Computed values

amorphous InGaZnO4, Ga atom (neighbours O at 1.84, 1.87 and 1.89 Å; H at 1.60 Å; nearest metal Zn at 2.72 Å; 1.6 Å from the defect) at interstitial H (charge -1; as H on metal; nearest metals Ga at 1.6 Å, Zn at 1.8 Å, Zn at 2.9 Å, Ga at 3.1 Å and Zn at 3.5 Å); LAK on r2SCAN geometries (remark: such values missed their lab check; a learned potential made the glass; usually not the lowest form at this charge; includes a lasting rearrangement of the glass); C_Q (e²qQ/h) of ⁷¹Ga 13.3 MHz; quadrupolar asymmetry 0.69